With r2SCAN, we obtain for LiO$_{2}$Sm in P2$_{1}$/c, No. 14 a mean on site force constant (Li) of 86 N/m, a mean on site force constant (Sm) of 241 N/m and a mean on site force constant (O) of 148 N/m.

Calculations on Bi$_{2}$BrDyO$_{4}$ in P4/mmm, No. 123 (600 K) with r2SCAN yield a median free path (heat carriers) of 18 nm, a median speed (heat carriers) of 2.1 km/s and a median lifetime (heat carriers) of 7.9 ps.

With r2SCAN, we obtain for O$_{4}$Rb$_{2}$U in I4/mmm, No. 139 (600 K) a cubic forces at classical thermal displacements percent of harmonic of 24, a four phonon percent of heat carrying phonons scattering of 24 and a tunnelling percent of conductivity of 16.

Calculations on BGaMg$_{2}$O$_{5}$ in Pbam, No. 55 with r2SCAN yield a rms displacement at 298 K (B, a) of 0.061 Å, a rms displacement at 298 K (B, b) of 0.060 Å, a rms displacement at 298 K (B, c) of 0.066 Å, a rms displacement at 298 K (O, a) of 0.063 Å, a rms displacement at 298 K (O, b) of 0.064 Å and a rms displacement at 298 K (O, c) of 0.074 Å.